LAK on r2SCAN geometries gives an O atom (bonded to 1 Ga and 3 Zn; 3.64 Å from the defect) at interstitial H (charge +1; as a hydroxyl; nearest metals Zn at 2.4 Å, Zn at 2.4 Å, Zn at 2.5 Å, Ga at 2.6 Å and Zn at 2.6 Å) in amorphous In-Ga-Zn oxide (In:Ga:Zn = 1:3:6) (remark: such values missed their lab check; a learned potential made the glass) a ¹⁷O NMR quadrupolar coupling parameter C_Q of -2.53 MHz.
TASK on r2SCAN geometries predicts that Cl-doped CdTe (F-43m, 2.3×10²⁰ cm⁻³, 1.56% of Te sites substituted) (periodic array of neutral dopants, at the undoped r2SCAN+rVV10 lattice, no spin-orbit coupling) (remark: not checked against measurements) has a doping-induced valence band edge shift (aligned at the host cores) of -0.026 eV, a spectral weight P_Km(k) of the valence band edge state of 96 %, a Cl character of the VBM of 0.1 %, an energy shift of the bottom of the conduction band on doping, with the cores of the host atoms lined up of -0.086 eV, a remaining spectral weight at the bottom of the conduction band of 96 % and a Cl contribution to the conduction band minimum of 0.7 %.
r2SCAN+rVV10//rev-vdW-DF2 gives the elementary step CCHCHC* + * → CHCHC* + C* on Rh(100) (remark: not checked against measurements) a reaction energy relative to isolated adsorbed species, without coadsorbate interactions of -0.02 eV.
HSE06 ΔSCF on r2SCAN+rVV10 geometries gives a surface Ga atom (bonded to 3 O, and to Cl of the adsorbate; 0.1 Å below the adsorbate-free surface's top heavy atom; Ga-O 1.81 to 1.87 Å, Ga-adsorbate Cl 2.31 Å) beside reacted SiMe3Cl (split into C3H9Si (on O) and Cl (on Ga)) on bare (010) β-Ga2O3 (coverage 0.73 per nm²) (remark: its lab check passed, but had no case like this; the surface is metastable, as it has a lower form; other products may be lower) a gallium 2p3/2 core-electron binding energy shift (ΔCEBE) from the same level in the substrate of 0.89 eV.
optB86b-vdW on r2SCAN geometries predicts that vacancy-assisted vanadium migration in dinickel silicide (Ni2Si) [Pnma, orthorhombic] (on Ni's site, paired with a vacancy of Ni, axes b < a < c, rich limits set by the pure elements or spontaneous vacancies, ignoring other compounds) (remark: the same calculation in r2SCAN missed its lab check; diffusion in real samples may be far faster) has an activation energy for diffusion including vacancy formation in the nickel-rich limit of 2.62 eV and an activation energy for diffusion including vacancy formation in the silicon-rich limit of 1.82 eV.
RPBE gives diffusion of the pair of substitutional Cu and a vacancy on Ta sites along the (10-13) twin boundary in WC-type TaN (remark: not checked against measurements; not relaxed in its magnetic state) a lowest-direction migration energy relative to bulk of -0.71 eV and a migration barrier in the easiest direction minus the bulk's, plus the segregation energy of -3.40 eV.
r2SCAN gives Pt on Ni's site in amorphous Ni50Zr50 (mean over sites) (remark: a learned potential made the glass) a Bader partial charge of platinum of -2.12 e, a volume enclosed by the zero-flux surfaces around Pt of 25.9 Å3, a local magnetic moment of Pt of 0 Bohr magnetons and a shortest interatomic distance from Pt of 2.65 Å.
LAK on r2SCAN geometries predicts that MgZnO2 (Pmc21) with 6.25% of the Zn sites occupied by Mo (1.3×10²¹ cm⁻³) (ordered alloy, periodic array of neutral dopants, at the undoped r2SCAN lattice, site symmetry 1, no spin-orbit coupling) (remark: not checked against measurements; another form is close in energy, and other methods may prefer it; its carriers are neither clearly free nor bound) has an average minority-spin Mo d-level energy in the conduction band above the valence-band edge of 5.43 eV, a bottom of the Mo d level in the conduction band in the minority-spin channel, referenced to the valence band maximum of 4.99 eV, a top of the minority-spin Mo d level in the conduction band above the valence band edge of 6.14 eV, a filling fraction of the minority-spin Mo d level resonant with the conduction band of 0.0 % and a Mo character of the minority-spin Mo d resonance in the conduction band of 65 %.
HSE06 on r2SCAN geometries predicts that an O atom (of a hydroxyl; neighbours Ga at 1.89 Å (which has 4 O), Zn at 2.03 Å (4 O), Zn at 2.35 Å (3 O); H at 1.002 Å; 1.0 Å from the defect) at interstitial H (charge -1; as a hydroxyl; nearest metals Ga at 2.5 Å, Zn at 2.5 Å, Zn at 2.5 Å, Zn at 2.6 Å and Ga at 2.7 Å) in amorphous Ga-Zn oxide (Ga:Zn = 2:1) (remark: such values missed their lab check; a learned potential made the glass; metals trap two of the electrons; includes a lasting rearrangement of the glass; the sign means little, as η is near 1) has a ¹⁷O NMR quadrupolar coupling parameter C_Q of -4.57 MHz and a quadrupolar asymmetry parameter η_Q of 0.90.
PBEsol on r2SCAN geometries gives vacancy-assisted Rh migration in niobium monocarbide (NbC) [Fm-3m, cubic] (on C's site, paired with a vacancy of C) (remark: the same calculation in r2SCAN missed its lab check; the ideal crystal is unstable in this method) an E_a for diffusion at constant c_v of 2.71 eV.
HSE06 gives the La–W complex (La(Zr)–W(Hf)) in HZO (HfZrO4) [Pc, monoclinic] (polar orthorhombic phase, Hf and Zr in alternate (001) planes, charge -2, spin 3/2, about C1 symmetry, nucleus: Hf with 7 O at 2.04 to 2.25 Å, 3.41 Å from the atom with the most spin) an atomic spin population (Voronoi partitioning) of 0.008 electrons and a N_d↑ − N_d↓ in the atom's PAW sphere of 0.007 electrons.
optB88-vdW//rev-vdW-DF2 predicts that the reaction CHCHCCO* → CHCHC* + CO* on Ir(100) (remark: the same calculation in rev-vdW-DF2 missed its lab check) has an activation barrier relative to the adsorbed reactant of 0.44 eV.
HSE06 on r2SCAN geometries predicts that an O atom (bonded to 1 Ga and 3 Zn; 3.91 Å from the defect) at two interstitial H from a split H2 (charge 0; as one H on metal and a hydroxyl; the metals nearest to either H are Zn at 1.7 Å, Zn at 1.8 Å, Zn at 2.2 Å, In at 2.6 Å and In at 2.8 Å) in amorphous InGaZnO_x (In/Ga/Zn molar ratio 2/1/3) (remark: such values missed their lab check; a learned potential made the glass) has a ¹⁷O NMR quadrupolar coupling parameter C_Q of -1.64 MHz.
transition-state theory on r2SCAN+rVV10 predicts that the etch step (*CH2)Si(CH3)3 + H2O(g) → *CH3 + Si(CH3)3(OH)(g) (H2O breaking the last Si-C back bond) on hydroxylated (101) face of α-cristobalite (SiO2) bearing 4.9 Q³ silanols per nm² (1.63 nm² cell) (remark: this method missed its lab check on barriers) has a log10 of the reaction rate per free site in s⁻¹ from the gas phase at 1 Torr and 25 °C of -22.8, a log10 of the reaction rate per free site in s⁻¹ from the gas phase at 1 Torr and 250 °C of -12.7, a log10 of the reaction rate per free site in s⁻¹ from the gas phase at 1 Torr and 600 °C of -7.2, a log10 of the rate constant in s⁻¹ for reaction from the adsorbed state at 25 °C of -22.3, a log10 of the rate constant in s⁻¹ for reaction from the adsorbed state at 250 °C of -7.8 and a log10 of the rate constant in s⁻¹ for reaction from the adsorbed state at 600 °C of -0.1.
r2SCAN+rVV10 predicts that WSe2 multilayer (6 layers, AbA/BcB/AbA/BcB/CaC/AbA stacking, bottom to top) (sites lettered from the bottom, anions in capitals) (remark: not checked against measurements) has a VBM at Γ relative to the vacuum level above of -5.139 eV, a layer-projected weight of the valence band maximum (VBM) on layer 1 from the bottom of 1 %, a layer-projected weight of the valence band maximum (VBM) on layer 2 from the bottom of 4 %, a layer-projected weight of the valence band maximum (VBM) on layer 3 from the bottom of 12 %, a layer-projected weight of the valence band maximum (VBM) on layer 4 from the bottom of 29 % and a layer-projected weight of the valence band maximum (VBM) on layer 5 from the bottom of 40 %.
r2SCAN+rVV10 gives a shorted capacitor of wurtzite Zn0.67Mg0.33O (0001) between W(110) electrodes (8 cation planes thick, ordered alloy with zigzag chains of the rarer cation, bcc W strained to fit the film, single domain) (remark: not checked against measurements; the electrode is strained by up to 5.7%; an interface reacted; carriers spilled into the film in r2SCAN+rVV10, so barriers and fields reflect a pinned band edge, not the interface) a normal component of the zero-field polarization for the geometry of the film's central layers, measured from the centrosymmetric layered hexagonal structure of 84.5 μC cm⁻² and an electric flux density D at mid-thickness of the film of 85.9 μC cm⁻².